Computed values

a free-standing (010) film of 6 cation layers cut from polar orthorhombic (Pca21) HfO2 (polar axis c, 2×1 cell, bare, doped with 1 La for Hf and 1 interstitial H per 53 Å² cell, dopants in the outermost cation layer at the face with the higher vacuum level before doping) was studied in r2SCAN+rVV10 (remark: not checked against measurements), where its solution energy (taking up hexagonal La2O3 and H2O and giving off monoclinic HfO2) equals -2.517 eV per La and its change on doping in the vacuum-level step (face with the higher vacuum level before doping minus face with the lower vacuum level before doping) equals -1.95 eV.

Within DFT (r2SCAN), the Zn_Al-Mg_Al associate in α-Al2O3 (charge-state-specific ground-state geometry) (remark: its two charges lie on unlike sites or axes; one charge would lose its carrier to a band; not checked against measurements) is found to have a transition level above valence band (+1/0) of -0.09 eV, a pressure coefficient of the transition level's height above the valence band (+1/0) of -2 meV/GPa and a pressure coefficient of the transition level's depth below the conduction band (+1/0) of 52 meV/GPa.

Within DFT (r2SCAN), a Zn atom (bonded to 5 O; 3.57 Å from the defect) at an O vacancy (charge 0; the missing O was bonded to 1 In and 3 Zn; nearest metals Zn at 1.6 Å, Zn at 2.1 Å, Zn at 2.3 Å, In at 2.6 Å and Zn at 3.3 Å) in a-InZnO (In:Zn = 1:5) (remark: such values missed their lab check; a learned potential made the glass) is found to have a quadrupole coupling C_Q of ⁶⁷Zn of 8.4 MHz and a field-gradient asymmetry η of 0.78.

An ordered monolayer of the alcohol C12H26O (R-OH → RO* + ½ H2, R = dodecyl) on bare Rh(111) surface was studied in r2SCAN+rVV10 on rev-vdW-DF2 geometries (remark: this kind of calculation missed its lab check), where its packing density with the lowest energy per molecule (out of 4.02, 4.6 and 5.36) equals 4.02 molecules/nm².

Within r2SCAN with half a core hole, an O atom (neighbours Ga at 1.83 Å (which has 4 O), Ga at 1.89 Å (4 O), Zn at 2.02 Å (4 O)) in a-GaZnO (Ga:Zn = 2:1) (quenched structure 1, no defects, broadening of 1 eV, energy axis shifted so the ZnO peak matches experiment) (remark: not checked against measurements; a learned potential made the glass) is found to have a peak cross-section of the O K-edge absorption (1st of 3 peaks) of 1.16 Mb, a peak cross-section of the O K-edge absorption (2nd of 3 peaks) of 0.58 Mb and a peak cross-section of the O K-edge absorption (3rd of 3 peaks) of 0.55 Mb.

Within HISS, Sn on Zn's site with added H near the interface of amorphous Al2O3 on ZnO(11-20) (2.3 Å deep in ZnO, measured from interface 1) (remark: one site in one model; shallow levels aren't counted) is found to have a stable charge with the Fermi level at the VBM of ZnO of 3 e and a stable charge with the Fermi level at the CBM of ZnO of 1 e.

Within DFT (r2SCAN), ZnO (space group P6_3mc) doped with 5.9×10²⁰ cm⁻³ of Nb replacing 1.39% of the Zn atoms (periodic array of neutral dopants, at the undoped r2SCAN lattice, site symmetry m) (remark: not checked against measurements; another form is close in energy, and other methods may prefer it) is found to have a mean nearest-neighbor distance of Nb of 1.963 Å, a shortest nearest-neighbor distance of Nb of 1.918 Å, a longest nearest-neighbor distance of Nb of 2.026 Å, a displacement of Nb from the lattice site of 0.31 Å, a magnetic moment per dopant of 1.02 μB and a mean nearest-neighbor distance of the replaced atom in the undoped host of 1.973 Å.

HfO2 (Pca2₁) doped with Sn at 6.25% of the cation sublattice (Hf30Sn2O64 SQS supercell, one configuration, matched to the polar phase's (001) plane at +2% biaxial strain, own lowest-energy orientation) was studied in HSE06 on r2SCAN+rVV10 geometries (remark: not checked against measurements), where its theoretical band gap (counting any defect levels) equals 5.6 eV.

the gas-phase oxidative addition WCp2 + CH4 → WH(CH3)Cp2 was studied in ωB97M-V//ωB97X-D3(BJ) (remark: this method missed its lab check on transition metals' reaction enthalpies; strong spin-orbit coupling is left out), where its Gibbs energy of reaction at 100 °C and 1 bar equals -14.0 kJ/mol, its Gibbs energy of reaction at 200 °C and 1 bar equals 1.3 kJ/mol, its Gibbs energy of reaction at 300 °C and 1 bar equals 16.3 kJ/mol and its Gibbs energy of reaction at 400 °C and 1 bar equals 31.0 kJ/mol.

Interstitial As in cubic Y2O3 [Ia-3] (in the lowest form on its migration path) was studied in DFT (PBEsol) (remark: not checked against measurements), where its relaxation volume (charge +3, Fermi level at the valence band top) equals 12.3 Å³ and its relaxation volume (charge +3, Fermi level at the conduction band bottom) equals 24.5 Å³.

Al(C2H5)3 adsorbed on (111)-oriented, Al/Sc-terminated Al3Sc after prior adsorption of 5.2 C2H5 per nm² (in-plane cell area 1.16 nm²) was studied in r2SCAN+rVV10//rev-vdW-DF2 (remark: the same calculation in rev-vdW-DF2 missed its lab check on clean surfaces), where its adsorption energy (negative if bound) equals -0.69 eV.

Within DD-RSH-CAM, W_i in InAlP2 [P-4m2, No. 115] (remark: a lower state may be missing; a charge may not be stable; this method missed its lab check) is found to have a highest stable charge of 3 e.

Mo on Ga's site in Ga7AlAs8 [F-43m] (an ordered alloy, on the 4a site with 4 As neighbours at a mean 2.46 Å) was studied in r2SCAN with HSE06 band edges (remark: a charge may not be stable), where its zero phonon line (hole capture at charge 0) equals 1.02 eV, its relaxation energy (hole capture at charge 0) equals 0.13 eV, its mean phonon energy (hole capture at charge 0) equals 22 meV, its lower bound on the Huang Rhys factor (hole capture at charge 0) equals 6.0, its classical barrier to nonradiative capture (hole capture at charge 0) equals 1.47 eV and its emission width at 300 K (hole capture at charge 0) equals 0.20 eV.

Within PBEsol ΔSCF on r2SCAN+rVV10 geometries, a Si atom (in Cl4Si2; bonded to 2 Cl and Si, and to O of the surface; one of 2 alike) of reacted Si2Cl6 (split into Cl4Si2 (on Cu and O) and 2 × Cl (on Cu)) on bare Cu2O(111) (coverage 0.81 per nm²) (remark: its lab check passed, but had no case like this; another termination may be more stable; the surface is metastable, as it has a lower form; other products may be lower; less sure, as electrons probably drifted into a level that the hole pulls down) is found to have a core-level Si 2p3/2 binding energy (from the vacuum level of the adsorbate-free surface, calibrated to one measured line) of 107.01 eV.

Within LAK on r2SCAN geometries, a Zn atom (neighbours O at 1.93, 1.99, 2.14 and 2.32 Å; H at 1.65 Å; nearest metal Zn at 2.65 Å; 1.65 Å from the defect) at interstitial H (charge -1; as H on metal; nearest metals Zn at 1.7 Å, Zn at 1.7 Å, Ga at 2.6 Å, Ga at 3.1 Å and In at 3.3 Å) in amorphous In-Ga-Zn oxide (In:Ga:Zn = 1:4:1) (remark: such values missed their lab check; a learned potential made the glass; usually not the lowest form at this charge) is found to have a quadrupole coupling C_Q of ⁶⁷Zn of 24.9 MHz and a field-gradient asymmetry η of 0.27.

Within r2SCAN+rVV10, Co solute at the Ir(111)∥BLG coincidence-lattice interface (lowest-energy site, 0.83 nm² per solute atom, 13:16 surface-cell supercell match, 13.9° in-plane twist, strain of -0.5% and -0.5% applied to graphene) (remark: an idealized interface, with no sites tried inside the graphene) is found to have a shortest Co-Ir distance from the solute of 2.63 Å, a Bader charge of the Co solute of 0.65 e, a Hirshfeld magnetic moment of the Co solute of 2.01 μB and a Voronoi volume of the Co solute of 13.6 Å³.

Within ωB97M-V//ωB97X-D3(BJ), gaseous SiF3(iPr-amd) (name: (N,N'-diisopropylacetamidinato)trifluorosilane) (remark: the ion is at best metastable) is found to have a C 2p share of the extra electron's orbital in the relaxed anion of 47 %, a N 2p share of the extra electron's orbital in the relaxed anion of 27 %, a H 1s share of the extra electron's orbital in the relaxed anion of 7 %, a C 2s share of the extra electron's orbital in the relaxed anion of 6 %, a Si 3p share of the extra electron's orbital in the relaxed anion of 4 % and a share of the extra electron's orbital in the relaxed anion that lies outside the free atoms' occupied shells of 7 %.

Within HSE06-D3(BJ)//r2SCAN+rVV10, the reaction N-Zr(NEtMe)3* + NH3 → N-Zr(NH2)(NEtMe)2* + HNEtMe (co-reactant's ligand exchange; following N-H* + Zr(NEtMe)4 → N-Zr(NEtMe)3* + HNEtMe; the grafted Zr is bonded to one NH and one NH2 of the surface) on β-Si3N4(0001), surface coverage 6.0 NH2 nm⁻² and 6.0 NH nm⁻² (A = 1.50 nm² per surface cell) (remark: not checked against measurements) is found to have an adsorption energy before reaction (negative if bound) of -0.69 eV, a reaction energy (from the separated reactants to the separated products) of 0.11 eV, a reaction energy (from the separated reactants to the separated products, at the best site found) of -0.10 eV, a reaction energy (from the separated reactants to the adsorbed products, before desorption) of -0.01 eV and a desorption energy of the gaseous product of 0.12 eV.

Within r2SCAN on PBEsol geometries, randomly placed Si atoms on Al sites in RhAl [Pm-3m] (6.1 per 100 lattice sites, or 12% of the Al sites) is found to have a density of states at the Fermi level of 0.43 states/(eV atom).

the reaction Al(EtCp)Cl* → Al(EtCp)* + Cl* on Al-terminated NiAl(100) was studied in rev-vdW-DF2 (remark: this method puts whole depositions too far uphill; an adsorbate's ring lies on the surface, and has nearly left its metal), where its reaction energy (each species adsorbed separately) equals -0.11 eV.

the reaction Al(N(CH3)2)3* + Ni(tmeda)Cl2* → Al(N(CH3)2)3Cl* + Ni(tmeda)Cl* on Al-terminated Ni2Al3(10-11) (tmeda: tetramethylethylenediamine) was studied in harmonic transition-state theory on optB88-vdW//rev-vdW-DF2 (remark: the same calculation in rev-vdW-DF2 missed its lab check on barriers; only an estimate, as no saddle converged), where its log10 of the forward rate constant in s⁻¹ (200 °C, per site at unit coverages) equals -35.7, its log10 of the forward rate constant in s⁻¹ (300 °C, per site at unit coverages) equals -27.5, its log10 of the forward rate constant in s⁻¹ (400 °C, per site at unit coverages) equals -21.8 and its log10 of the backward rate constant in s⁻¹ (300 °C, per site at unit coverages) equals -26.7.

An In atom (with a share of the trapped electrons; neighbours O at 2.12, 2.15 and 2.22 Å; nearest metal In at 2.82 Å; 1.8 Å from the defect) at an O vacancy with one H 2.6 Å away (charge -1; as H on metal; the missing O was bonded to 4 In; the metals nearest to the vacant site are In at 1.8 Å, In at 2.1 Å, In at 2.3 Å, In at 3.0 Å and In at 3.9 Å) in In2O3 (amorphous) was studied in DFT (r2SCAN) (remark: a learned potential made the glass; it may ionize in a larger cell; metals trap two of the electrons, and in HSE06 such forms are almost never as stable as charge +1), where its gain of s electrons in the atom's sphere (relative to the same atom without the defect) equals 0.14.

SiH2Cl2* → SiH2Cl* + Cl* on NiSi(111) (Ni/Si-terminated) with 0.6 nm⁻² of preadsorbed 1,4-diisopropyl-1,4-diazabutadiene (1.54 nm² cell, iPr-dad: 1,4-diisopropyl-1,4-diazabutadiene) was studied in harmonic transition-state theory on r2SCAN+rVV10//rev-vdW-DF2 (remark: the same calculation in rev-vdW-DF2 missed its lab check on clean surfaces' barriers; the path may rise further; only an estimate, as no saddle converged), where its log10 of the forward rate constant in s⁻¹ (200 °C) equals 11.2, its log10 of the forward rate constant in s⁻¹ (300 °C) equals 11.3, its log10 of the forward rate constant in s⁻¹ (400 °C) equals 11.4, its log10 of the backward rate constant in s⁻¹ (300 °C, per site at unit coverages) equals -2.4 and its log10 of the reaction probability per collision from the gas (300 °C, if the layer doesn't block it) equals -0.6.

Within hybrid DFT (HSE06), defect complex V_O + 2 F near the heterointerface of an amorphous HfO2 film on amorphous SiO2 (distance from interface 1 into the amorphous HfO2: 5.5 Å) (remark: one site in one model; a lower structure may be missing; not checked against measurements) is found to have a passivation reaction energy (negative if exothermic) exchanging atoms with F2 molecules (Fermi level at mid-gap of amorphous HfO2) of -8.06 eV and a passivation reaction energy (negative if exothermic) from 2 HF, releasing H2 (Fermi level at mid-gap of amorphous HfO2) of -2.25 eV.

Within LAK on r2SCAN geometries, an O atom (bonded to 4 Zn; 3.82 Å from the defect) at interstitial H (charge -1; as a hydroxyl; nearest metals Zn at 2.3 Å, Zn at 2.3 Å, Zn at 2.4 Å, Zn at 2.6 Å and Zn at 2.9 Å) in a-GaZnO (Ga:Zn = 1:5) (remark: such values missed their lab check; a learned potential made the glass; it may ionize in a larger cell; metals trap two of the electrons, and in HSE06 such forms are almost never as stable as charge +1; includes a lasting rearrangement of the glass; the sign means little, as η is near 1) is found to have a quadrupole coupling C_Q of ¹⁷O of -1.63 MHz.

An O atom (neighbours Ga at 1.83 Å (which has 4 O), Ga at 1.85 Å (3 O), Zn at 1.99 Å (4 O); 3.44 Å from the defect) at an O vacancy holding one H (charge -1; as H on metal; the missing O was bonded to 2 Ga and 1 Zn; nearest metals Ga at 1.4 Å, Ga at 2.0 Å, Zn at 2.0 Å, Ga at 3.3 Å and Ga at 3.5 Å) in a-GaZnO (Ga:Zn = 1:1) was studied in r2SCAN ΔSCF (remark: not checked against measurements; a learned potential made the glass; metals trap two of the electrons; includes a lasting rearrangement of the glass; without the cell's charged background, about 0.2 eV higher per unit of positive charge), where its core-level O 1s binding-energy shift (relative to its element's mean in the defect-free film) equals -0.18 eV.

Sr on Al's site in GaAlSb2 [P-4m2] (an ordered alloy) was studied in hybrid DFT (HSE06) (remark: spin-orbit coupling matters here, and is left out; may be too deep; not checked against measurements), where its transition level above valence band (0/-1) equals 0.20 eV and its transition level below conduction band (0/-1) equals 0.89 eV.

the reactant complex for gas-phase abstraction from Al(CH3)2Cl by NH2 to give Al(CH2)(CH3)Cl and NH3 (spin doublet) was studied in PW6B95-D3(BJ)//ωB97X-D3(BJ) (remark: not checked against measurements), where its enthalpy at 298 K relative to the separated reactants equals -132.8 kJ/mol.

Sb diffusing by the vacancy mechanism in TiC [Fm-3m, No. 225] (substitutional on the Ti site, paired with V_Ti) was studied in PBEsol on r2SCAN geometries (remark: not checked against measurements; a lower path may be missing; activation energies built on it missed their lab check), where its migration barrier (in all three dimensions) equals 5.23 eV and its top of the highest hop in which the guest moves (above the lowest guest-vacancy pair) equals 5.21 eV.

an adatom of Cr on free-standing monolayer 1T-HfS2 was studied in hybrid DFT (HSE06) (remark: not checked against measurements), where its binding energy of the free neutral atom to the sheet (positive if bound) equals 1.79 eV.

C on Mg's site in MgZn3Se4 [P-43m] (an ordered alloy) was studied in DFT (r2SCAN) (remark: the spin is unsure), where its unpaired electrons (charge +2) equals 0.0, its unpaired electrons (charge +1) equals 1, its unpaired electrons (charge 0) equals 0.0, its unpaired electrons (charge -1) equals 1, its local moment on the C atom (charge +1, in its PAW sphere) equals 0.43 μB and its local moment on the C atom (charge -1, in its PAW sphere) equals 0.11 μB.

Within G0W0 from r2SCAN + r2SCAN relaxation energies, Nb_La in rhombohedral LaAlO3 (remark: less sure for a partly filled d or f shell; r2SCAN misplaces the host's 4f levels; the host's gap may be too narrow; not converged with the cell's size; not checked against measurements) is found to have a transition level above valence band (+2/+1) of 2.80 eV.